Computed values

Task: estimate the SevenNet-0 (machine-learned potential) result for tetragonal ThGe₂ [No. 141].
Answer: V/N 23.2 Å^3/atom

Task: estimate the PBEsol+D3(BJ) result for SbAsF6 [Pm].
Answer: calculated lowest direct bandgap 4.985 eV

Task: estimate the GGA-PBE result for tetragonal CaPd₂Ge₂ [No. 139].
Answer: V/N 19.3 Å^3/atom

Q: What does LDA give for tetragonal SnCdO₂ [No. 99] (remark: doubtful: it relaxed to a cell whose proportions differ from the given one's by over 8%)?
A: The formation energy from the elements is -1.29 eV per atom.